Simulation summary

clean Ru(0001) vs. amorphous SiO$_2$ with 4.1 OH/nm², initial uptake of bis(2,4-dimethylpentadienyl)ruthenium after the inhibitor acetylacetone (enol) (100 Pa; a layer with a one-molecule gap in each cell wherever it stays), at 10 Pa precursor | transition-state theory on optB88-vdW//r2SCAN+rVV10 (no better than guessing on published processes) (remark: r2SCAN+rVV10 missed its lab check on sticking probabilities; first steps on ideal surfaces, not a film's selectivity; one patch of a glass that a learned potential made; the slab has a lower form; this approach missed its lab check on selectivity; uptake on Ru(0001) may be too high; uptake on SiO2 is rough) | log10[uptake rate on Ru(0001) / uptake rate on SiO$_2$] at 250 °C 1.8 | log10[uptake rate on Ru(0001) / uptake rate on SiO$_2$] at 350 °C 0.9